First-principles data

With DFT (PBE), we obtain for wurtzite ZnSe [P63mc] (+0.8% uniaxial strain along [0001]) an energy relative to the unstrained cell of 0.427 meV/atom and a uniaxial stress, positive in tension of 0.785 GPa. Calculations on Nb₅N₆ [P6₃/mcm, no. 193] (+1.2% uniaxial strain along [11-20]) with PET-OMAD-S (machine-learned potential) yield an energy relative to the unstrained cell of 1.707 meV/atom and a uniaxial stress, positive in tension of 4.219 GPa.